- tetragonal BaCd11 (I4_1/amd, #141), structure optimized with r2SCAN: r2SCAN+SOC + Boltzmann transport with a constant relaxation time (remark: the same calculation in r2SCAN missed its lab check on Hall coefficients for a constant mean free path; the mean Hall coefficient's sign depends on the scattering that is assumed) low-field ordinary Hall constant at 295 K for a field applied along the a direction (positive if hole-like) -2.30 ×10⁻¹⁰ m³/C, low-field ordinary R_H (295 K, H ∥ c) -3.96 ×10⁻¹⁰ m³/C, ordinary R_H at 295 K (low-field limit, directional average, negative if electron-like) -2.85 ×10⁻¹⁰ m³/C